HISS gives the (1 1 0) surface plane of Co1 Cr1 Fe1 Ga1 [F-43m] (8.0 Å slab) a magnetic moment of 1.53 μB per atom. DFT (PBEsol) gives the (11-20) surface plane of Cl6 Cs1 In1 Mn1 [P312] (6.5 Å slab) a magnetic moment of 0.56 μB per atom.